Computed values

KRb2F3 [C2/c, #15] by PBEsol -> incompressibility 30 GPa
ordered Hg$_{0.5}$Zn$_{0.5}$Se [P6$_{3}$mc, No. 186] by Stillinger-Weber (force field) -> incompressibility 59 GPa
Li4Zn3CdAs4 [P-43m] by PBE+D3(BJ)+U -> incompressibility 60 GPa
ZnLi$_{2}$Si$_{3}$ [P3m1, No. 156] by PET-OMat-S (machine-learned potential) -> incompressibility 66 GPa
Rh$_{4}$Co$_{3}$FeSc$_{4}$ [P2/m, No. 10] by PET-OMat-S (machine-learned potential) -> incompressibility 131 GPa
Pb$_{2}$SnLa [P4/mmm, No. 123] by PET-OMat-S (machine-learned potential) -> incompressibility 47 GPa
ordered Si$_{0.5}$Sn$_{0.375}$Ge$_{0.125}$ [P-43m, No. 215] by PET-OMAD-S (machine-learned potential) -> incompressibility 61 GPa
In$_{6}$Se$_{3}$TeS$_{2}$ [Cm, No. 8] by PBE+D3(BJ) -> incompressibility 26 GPa
ordered AlAs$_{0.5}$Sb$_{0.5}$ [Cm, No. 8] by PBEsol -> incompressibility 73 GPa
GaAl$_{3}$In$_{4}$O$_{12}$ [R3, No. 146] by MACE-MPA-0 (machine-learned potential) -> incompressibility 183 GPa
SnGeSi2O8 [P1] by SevenNet-l3i5 (machine-learned potential) -> incompressibility 22 GPa
MgNa$_{4}$Te$_{2}$Br$_{2}$ [I4/mmm, No. 139] by PBE -> incompressibility 23 GPa